Calculated properties

Crystal	Symmetry	Case	Theory	Remark	Result	measured
rock-salt hafnium nitride	Fm-3m	-	LDA (VWN)	-	density of states within about 0.2 eV of the Fermi level 0.301 states/eV per atom; mean Fermi velocity 11.03 10⁵ m/s	-
Li2MnCoP2	P-4m2	-1% biaxial strain in the (001) plane	PBEsol	without LO-TO splitting	highest zone-center phonon frequency 431 cm-1	-
tetragonal Ni₂AlFe	P4/mmm	uniaxial ε_[001] = +3%, ε_⊥ = 0	PBE	-	net magnetic moment 0.8 μB/atom	-
monoclinic SiCO₄	P2₁	-	PBE	-	hole mass (harmonic mean over directions) 2.570 m_e	-
orthorhombic InNiBr₃	Pnma	-	PBEsol	-	density 5.574 g/cm³; mean distance to the nearest neighbour 2.626 Å; lattice constant a 9.138 Å; lattice constant b 3.745 Å; lattice constant c 14.39 Å; mean distance from the Ni site to its 6 nearest neighbours 2.518 Å	-
tetragonal V₂MoO₆	P4₂/mnm	-	HSE06	-	net magnetic moment 0.2 μB/atom	-
chalcopyrite CuInS2	I-42d	-3% biaxial strain in the (100) plane	PET-OMat-S (machine-learned potential)	-	energy relative to the unstrained cell 8.677 meV/atom; mean in-plane stress, positive in tension -2.165 GPa	-
monoclinic HfTi₃O₈	P2	-	r2SCAN	-	hole mass (harmonic mean over directions) 1.500 m_e	-
rhombohedral lithium nitrate	R-3c	under uniaxial strain of +1% in the [11-20] direction	PBE0@PBE	-	computed band gap 6.0 eV	-
hcp cobalt	P6₃/mmc	-	SCAN	-	net magnetic moment 1.7 μB/atom	saturation moment per atom = 1.751 μB
monoclinic In₂GaAlO₆	Cm	-	MACE-MPA-0 (machine-learned potential)	-	bulk modulus 101 GPa	-
CoAgAl2	P4/mmm	-3.6% biaxial strain in the (001) plane	PBE	-	net magnetic moment 0.1 μB/atom	-
W2SSe3	-	sheet	HSE03	-	computed smallest direct gap 1.913 eV	-
rock-salt mercury sulfide	-	pressure: 4 GPa	r2SCAN	-	computed band gap 0.0 eV	HgS (α (trigonal)) at ambient pressure: band gap = 2.0 eV
rhombohedral Ge₄SnSiN₈	R3m	biaxially strained by +0.5% in the (0001) plane	r2SCAN	-	volume 10 Å³/atom	-
half-Heusler TiPtGe	F-43m	+1% biaxial strain in the (111) plane	RPBE	-	volume 18 Å³/atom	-